Computed values

## tetragonal Cu2GeTe4Zn (I-42m, #121)
WC results
remark: without LO-TO splitting
ω_max(Γ): 229 cm⁻¹

## orthorhombic BaSe4Tl2 (Cccm, #66)
rev-vdW-DF2 results
remark: without LO-TO splitting
ω_max(Γ): 194 cm⁻¹

## Y3Zn2Si (P4/mmm)
hybrid DFT (HSE06) results
remark: without LO-TO splitting
ω_max(Γ): 253 cm⁻¹

## TiPt2O6 (P-31m)
PET-OMat-S (machine-learned potential) results
remark: without LO-TO splitting
ω_max(Γ): 679 cm⁻¹

## tetragonal Ba5Bi2OTe (P4/mmm, #123)
hybrid DFT (HSE06) results
remark: without LO-TO splitting
ω_max(Γ): 205 cm⁻¹

## triclinic AlNbW10 (P-1, #2)
PET-MAD-S 1.6 (machine-learned potential) results
remark: without LO-TO splitting
ω_max(Γ): 301 cm⁻¹

## orthorhombic AlBNP (Pmc21, #26), under biaxial strain of +3% in the (100) plane
DFT (r2SCAN) results
remark: without LO-TO splitting
ω_max(Γ): 837 cm⁻¹

## tetragonal Al3CoNiRu (P4mm, #99)
DFT (r2SCAN) results
remark: without LO-TO splitting
ω_max(Γ): 407 cm⁻¹

## monoclinic BrI2Lu (P21/m, #11), under biaxial strain of -0.75% in the (010) plane
rVV10 results
remark: without LO-TO splitting
ω_max(Γ): 156 cm⁻¹

## rhombohedral Ba2O9SrW2 (R-3m, #166), sheared by +3.38% between the [1-100] and [0001] axes
DFT-PBEsol results
remark: without LO-TO splitting
ω_max(Γ): 873 cm⁻¹

## Sc2HfRu2 (P-3m1)
MACE-MPA-0 (machine-learned potential) results
remark: without LO-TO splitting
ω_max(Γ): 213 cm⁻¹

## orthorhombic Co2Mo (Immm, #71), under biaxial strain of +2% in the (001) plane
DFT-PBEsol results
remark: without LO-TO splitting
ω_max(Γ): 240 cm⁻¹